DFT results

Task: estimate the HSE06 result for a neutral Pt vacancy (site 1 of 7) in Pt11In5 (P2/m) (32-atom cell, Pt-rich) (remark: doubtful: it includes the strain energy of another functional's geometry).
Answer: defect formation energy 1.56 eV

Task: estimate the r2SCAN+D3(BJ) result for the (100) surface of GeSiC (I-4m2) (6.6 Å film).
Answer: density of states within about 0.2 eV of the Fermi level 0.170 states/eV per atom

Q: What does HSE06 give for TiCu3 (#194)?
A: The density of states within about 0.4 eV of the Fermi level is 0.675 states/eV per atom.

Task: estimate the PBEsol result for the (001) Pd3Ag2S surface (#213) (thickness t = 3.6 Å).
Answer: work function 4.63 eV

Q: What does HSE06 give for the Va_Cd[0] defect (site 2 of 3) in Cd5STe4 (#119) (30-atom supercell, elemental reference states) (remark: doubtful: it includes the strain energy of another functional's geometry)?
A: The defect formation energy is 3.63 eV.

Task: estimate the vdW-DF2 result for a neutral O vacancy (next to 2 Co) in Ba2LaCo2TaO8 (P4/mmm) (28-atom cell).
Answer: density of states within about 0.4 eV of the Fermi level 0.446 states/eV per atom, spin polarisation near the Fermi level -68.42 %, net spin moment of the cell 7.625 μB and largest spin moment on one atom 1.905 μB

Task: estimate the GW (G₀W₀@r2SCAN) result for the Va_Sn[0] defect (site 1 of 2) in HfZrSn2S8 (#119) (supercell size: 24 atoms).
Answer: computed widest gap near the Fermi level 1.091 eV and computed gap between filled and empty levels 1.091 eV

Task: estimate the HSE06 result for the (001) Sc4FeGa surface (#15) (thickness t = 10.6 Å).
Answer: work function 3.22 eV

Task: estimate the HSE06 result for Pt2Ni4Al5Ga (#44) (middle impurity pair) (remark: doubtful: it includes the strain energy of another functional's geometry).
Answer: interaction energy of the pair (negative for attraction) 0.174 eV

Task: estimate the HSE06 result for the Mg_Zn[0] defect (site 1 of 3) in MgZn5O6 (#12) (supercell size: 36 atoms).
Answer: mean outward shift of the defect site's first shell of neighbours -0.021 Å and largest shift of a host atom 0.027 Å

Task: estimate the r2SCAN result for the Va_Se[0] defect (site 4 of 4) in ZnSe (zinc selenide) (#160) (supercell size: 32 atoms).
Answer: mean outward shift of the defect site's first shell of neighbours -0.131 Å and largest shift of a host atom 0.841 Å

Q: What does HSE06 give for the (010) σ-nickel(II) pyrophosphate surface (thickness t = 14.7 Å) (remark: not the ground state)?
A: The surface energy is 0.57 J/m².

Q: What does WC give for the Ag_Au defect in La2Ni4AuSb3 (#115) (1 of 4 replaced)?
A: The density of states within about 0.4 eV of the Fermi level is 0.593 states/eV per atom.

Task: estimate the BEEF-vdW result for the (001) WPt2Ni2 surface (#12) (thickness t = 8.6 Å) (remark: doubtful: it includes the strain energy of another functional's geometry).
Answer: surface energy 2.26 J/m²

Q: What does HSE06 give for the C_B defect in Y2Ir4RhB4 (#69) (25% C doping) (remark: doubtful: the average over energy may be far from the value at the Fermi level itself, and can even change the other way)?
A: The density of states within about 0.4 eV of the Fermi level is 0.236 states/eV per atom.

Q: What does SG4 give for NbMoS2Se2 (#25)?
A: The density of states within about 0.4 eV of the Fermi level is 0.539 states/eV per atom.

Q: What does HSE06 give for Ba2ScP2 (#15)?
A: The density of states within about 0.4 eV of the Fermi level is 0.528 states/eV per atom.

Task: estimate the r2SCAN result for the Bi_Ge defect in Ni5CuGe2 (#55) (1 of 8 replaced).
Answer: substitution energy 2.26 eV

Q: What does PBEsol give for the Si_C defect (site 5 of 6) in HfTaNbC3 (#156) (1 of 24 replaced)?
A: The density of states within about 0.4 eV of the Fermi level is 0.349 states/eV per atom.

Task: estimate the LDA result for a sheet of Ta3CSe3 (R-3) (1 layer) (remark: doubtful: the average over energy may be far from the value at the Fermi level itself, and can even change the other way).
Answer: density of states within about 0.2 eV of the Fermi level 0.407 states/eV per atom

Q: What does r2SCAN give for the (001) V2MoO6 surface (#136) (thickness t = 16.5 Å)?
A: The work function is 4.20 eV.

Task: estimate the PET-OMAD-S (machine-learned potential) result for a neutral Te vacancy in Cu4TeSe5 (Pmmn) (40-atom cell, from the pure elements).
Answer: defect formation energy 0.52 eV

Q: What does HSE06 give for Zr2Ni2Au (#127) (remark: doubtful: it includes the strain energy of another functional's geometry)?
A: The energy of formation is -0.57 eV per atom.

Task: estimate the vdW-DF-cx result for WSi2C3 (Imm2).
Answer: density of states within about 0.2 eV of the Fermi level 0.450 states/eV per atom

Task: estimate the HSE06 result for the As_Te defect (3-fold site) in Rb2Cu2HfTe4 (#12) (12.5% As doping) (remark: doubtful).
Answer: density of states within about 0.4 eV of the Fermi level 0.184 states/eV per atom

Q: What does mBEEF give for Ir substituting for Fe (6-fold site) in Fe3O4 (I41/amd) (1 in 12) (remark: doubtful: it includes the strain energy of another functional's geometry)?
A: The substitution energy is 2.63 eV.

Q: What does PBEsol give for O substituting for S (site 2 of 3) in Sc6SeS5 (C2/m) (1 in 20)?
A: The substitution energy is -0.73 eV.

Q: What does r2SCAN+D4 give for an atomically thin sheet of YbOBr (ytterbium oxybromide) (#129) (3-layer)?
A: The cleavage energy is 0.22 J/m².

Q: What does PBEsol give for the Sb_As defect in Sc3AsTe3 (#11) (1 of 4 replaced)?
A: The substitution energy is 0.99 eV.

Q: What does r2SCAN+D3(BJ)-ATM give for the Ir_Nb defect in BaNb2O6 (barium metaniobate) (#55) (1 of 8 replaced)?
A: The substitution energy is 8.50 eV.

Q: What does r2SCAN+rVV10 give for Ti12Al2SnPb (#156) (remark: doubtful: it includes the strain energy of another functional's geometry)?
A: The energy of formation is -0.26 eV per atom.

Q: What does HSE06 give for the Ag_Nb defect in C15 NbCr2 (1 of 8 replaced)?
A: The substitution energy is 1.64 eV.